Simulation summary

trigonal Sn2TiS2Se4 [P-3m1, no. 164] ((0001)-plane biaxial strain: +1.5%) was studied in TASK, where its calculated band gap equals 0.54 eV.
monoclinic Au4H4Se3S [Cm, no. 8] was studied in rVV10, where its calculated band gap equals 1.36 eV.
Within DSH, monoclinic lithium silver indium oxide LiAg2In3O6 [C2/m, no. 12] is found to have a calculated band gap of 2.89 eV.
tetragonal ordered Ta0.5Nb0.5Au [P4/mmm, no. 123] was studied in DFT (PBEsol), where its calculated band gap equals 0.00 eV.
rhombohedral sodium barium silver bromide NaBa2AgBr6 [R3, no. 146] was studied in mBEEF, where its calculated band gap equals 3.91 eV.
Within DD-PBE0, hexagonal ordered Rb0.5Cs0.5InSe2 [P-6m2, no. 187] is found to have a calculated band gap of 2.07 eV.
Within HISS, tetragonal intermetallic Zr2AuGa [P4/mmm, no. 123] is found to have a calculated band gap of 0.00 eV.
Within SOGGA11-X, GaBAs2 [R3m] (-0.5% biaxial strain in the (10-10) plane) is found to have a calculated band gap of 2.74 eV.
NaBaBi [F-43m] was studied in hybrid DFT (HSE06), where its calculated band gap equals 1.24 eV.
Within DFT-LDA, SnGeSi [Imm2] is found to have a calculated band gap of 0.00 eV.
Within hybrid DFT (HSE06), tetragonal hafnium titanium niobium nitride HfTiNbN3 [I4mm, no. 107] (at a pressure of 1.5 GPa) is found to have a calculated band gap of 0.00 eV.
tetragonal BeCN2 [I-42d, no. 122] (at a pressure of 6 GPa) was studied in GW (G0W0 from PBEsol), where its calculated band gap equals 6.49 eV.
rhombohedral germanium carbide [R3m, no. 160] was studied in optB88-vdW, where its calculated band gap equals 2.11 eV.
Within evGW0@PBEsol, orthorhombic ordered In0.5Al0.5BP2 [Pmm2, no. 25] (at a pressure of 5 GPa) is found to have a calculated band gap of 0.81 eV.
Within DFT-LDA, tetragonal ordered CuIn0.5Ga0.5S2 [I-4, no. 82] (uniaxial strain ∥ [110]: +1.5%, transverse dimensions constant) is found to have a calculated band gap of 0.26 eV.
1T-MnSe2 [P-3m1] (+1.5% biaxial strain in the (0001) plane) was studied in hybrid DFT (HSE06), where its calculated band gap equals 0.00 eV.
Within MS2, NiAs-type SnCu is found to have a calculated band gap of 0.00 eV.
Within hybrid DFT (HSE06), Nb2Ru4Mo3 [P-3m1] is found to have a calculated band gap of 0.00 eV.
Within DD-r2SCANH, monoclinic ordered AlTeBr0.5I0.5 [Cm, no. 8] is found to have a calculated band gap of 3.58 eV.
Experiment gives unstrained MgSe (zinc blende, F-43m) a band gap of 4.05 eV (300 K). NaCl-type magnesium selenide (sheared by +3.6% between the [110] and [001] axes) was studied in HSE03, where its calculated band gap equals 2.24 eV.
Rb2CaThSe4 [P2/m] was studied in r2SCAN+rVV10, where its calculated band gap equals 2.35 eV.
In experiments on KTaO3 (Pm-3m), the band gap is 3.65 eV (cubic perovskite, 77 K, second of two analyses of same data, Faraday effect). cubic perovskite potassium metatantalate was studied in r2SCAN0, where its calculated band gap equals 4.58 eV.
hexagonal cesium sodium selenide CsNaSe [P-6m2, no. 187] was studied in hybrid DFT (HSE06), where its calculated band gap equals 2.56 eV.
cubic sodium magnesium arsenide NaMgAs [F-43m, no. 216] (constrained to the NaMgSb lattice) was studied in DFT (r2SCAN), where its calculated band gap equals 0.70 eV.
Within DFT (PBEsol), Ti2SnN [R3m] is found to have a calculated band gap of 0.00 eV.
Within r2SCAN+SOC, monoclinic lutetium tungsten oxide LuWO4 [P2/c, no. 13] (at a pressure of 5 GPa) is found to have a calculated band gap of 0.00 eV.
Ba3Mg2As4 [C2/m] (at 6 GPa) was studied in optB86b-vdW, where its calculated band gap equals 0.00 eV.
tetragonal Ca2La4Sn2AsN [I4/mmm, no. 139] was studied in hybrid DFT (HSE06), where its calculated band gap equals 0.00 eV.
In the lab, TaPt (phase not stated) shows a band gap of 0 eV (a metal, no gap). tetragonal intermetallic TaPt [P4/mmm, no. 123] was studied in hybrid DFT (HSE06), where its calculated band gap equals 0.00 eV.
tetragonal intermetallic MgAgZn2 [P4/mmm, no. 123] (constrained to the MgPdZn2 lattice) was studied in HISS, where its calculated band gap equals 0.00 eV.
Within hybrid DFT (HSE06), Na2Ga2O2SSe [Pm] (+2% biaxial strain in the (001) plane) is found to have a calculated band gap of 3.52 eV.
MgPdCuSi [F-43m] was studied in HSEsol, where its calculated band gap equals 0.00 eV.